{"formula": "ZnGa2GeN4", "sg": "I-42m", "xc": "r2SCANh", "total magnetic moment per atom [Bohr magnetons per atom]": 0.00}
{"formula": "NaEuTa2O6", "sg": "Fm-3m", "xc": "r2SCAN", "remark": "the magnetic order is undecided", "total magnetic moment per atom [Bohr magnetons per atom]": 0.69}
{"formula": "ZnSi2N2Br4", "sg": "P2_1", "xc": "r2SCAN", "total magnetic moment per atom [Bohr magnetons per atom]": 0.00}
{"formula": "MnVAsO6", "sg": "P312", "xc": "r2SCAN+U", "total magnetic moment per atom [Bohr magnetons per atom]": 0.56}
{"formula": "BaAgZnP2", "sg": "I-4m2", "xc": "r2SCAN", "total magnetic moment per atom [Bohr magnetons per atom]": 0.00}
{"formula": "VCoB8", "sg": "P2_12_12", "xc": "PBE", "total magnetic moment per atom [Bohr magnetons per atom]": 0.00}
{"formula": "copper monotelluride", "sg": "P2_1/c", "xc": "r2SCAN+rVV10", "total magnetic moment per atom [Bohr magnetons per atom]": 0.00}
{"formula": "Na3AlP2", "sg": "I-42d", "xc": "r2SCAN", "total magnetic moment per atom [Bohr magnetons per atom]": 0.00}